formula, symmetry, method, median energy of the optical transitions [eV]
Mg2AlBiO6, R3, HSE06+BSE, 8.108